LaNiIn3 (I-4m2, no. 119) by AM05 (remark: doubtful: it includes the strain energy of another functional's geometry) → energy of formation -0.24 eV/atom
Sr2SeH2 (P-3m1) by HSE06 → energy of formation -1.23 eV/atom
SbTe5 (P2/m, no. 10) by optB86b-vdW (remark: doubtful: it includes the strain energy of another functional's geometry) → energy of formation -0.01 eV/atom
Mo2SiP (P4mm, no. 99) by r2SCAN → energy of formation -0.42 eV/atom
ordered In0.8Al0.2P (Imm2, no. 44) by PBEsol → energy of formation -0.28 eV/atom
Sc2SiGeS6 (R3, no. 146) by optPBE-vdW → energy of formation -1.29 eV/atom
Cs3ZnF6 (P-1, no. 2) by HSE06 → energy of formation -2.35 eV/atom
La3FeSn (P4mm, no. 99) by RPA@r2SCAN → energy of formation -0.15 eV/atom
K6Au4BrCl (I4/mmm) by PBEsol → energy of formation -0.69 eV/atom
Na3VO4 (P-43m, no. 215) by r2SCAN → energy of formation -2.34 eV/atom; vs experiment: Na3VO4 (phase not stated): formation enthalpy -420 kcal/mol, or -2.28 eV/atom (298 K)
CaTlSeBr (R3m, no. 160) by rVV10 → energy of formation -1.55 eV/atom
Li2Ni4AsP3 (Amm2, no. 38) by PBEsol → energy of formation -0.59 eV/atom
PbGe3 (P-4m2, no. 115) by RPA@r2SCAN → energy of formation 0.24 eV/atom
K2CdGeS4 (I-4, no. 82) by HSE06 → energy of formation -0.93 eV/atom
Nb4AuC2S (P-6m2) by BLYP (remark: doubtful: it includes the strain energy of another functional's geometry) → energy of formation -0.65 eV/atom
Cs2HfCl4Br2 (I4/mmm) by PBEsol → energy of formation -2.01 eV/atom
Mg2PbSiPAs3 (P1, no. 1) by LAK → energy of formation -0.32 eV/atom
MgAg2SiTe4 (I-4, no. 82) by HSE06 → energy of formation -0.39 eV/atom
KLi2As (Pmmn) by PBEsol → energy of formation -0.59 eV/atom
ordered BaTe0.25S0.75 (Pm-3m, no. 221) by PET-OMAD-S+D3(BJ) (machine-learned potential) → energy of formation -2.06 eV/atom
Pt2AuIn (P4/mmm, no. 123) by PBEsol → energy of formation -0.33 eV/atom
Mg4Hg2Te3S3 (P1, no. 1) by PET-OMAD-S+D3(BJ) (machine-learned potential) → energy of formation -0.75 eV/atom
ZrPd2In (P6_3/mmc, no. 194) by PET-OMAD-S (machine-learned potential) → energy of formation -0.68 eV/atom
Zn4S2SeTe (R3m, no. 160) by LDA (remark: doubtful: it includes the strain energy of another functional's geometry) → energy of formation -0.43 eV/atom
Hf2ZnGa (P4/mmm, no. 123) by PET-MAD-S 1.6 (machine-learned potential) → energy of formation -0.35 eV/atom
ErLuV2O8 (I-4) by r2SCAN → energy of formation -3.26 eV/atom
YPd4Ag (F-43m, no. 216) by PET-OMat-S (machine-learned potential) → energy of formation -0.56 eV/atom
AuAg (Pmma) by r2SCAN → energy of formation -0.07 eV/atom; vs experiment: Ag0.5Au0.5 (alloy, Fm-3m): formation enthalpy -0.95 kcal/mol (solid solution)
Sc4ZrTi3In4 (C2/m, no. 12) by r2SCAN → energy of formation -0.39 eV/atom
In4SnO8 (C2/m, no. 12) by SevenNet-l3i5 (machine-learned potential) → energy of formation -1.53 eV/atom
Sr2CuZn (R3m, no. 160) by r2SCAN → energy of formation -0.15 eV/atom
Ba2AgSb (R3m, no. 160) by r2SCAN → energy of formation -0.73 eV/atom